HfRuNiSi2 (I-4m2), neutral Ru-on-Hf antisite, 25-atom cell / BLYP / DOS near E_F (about ±0.4 eV): 0.520 states/eV per atom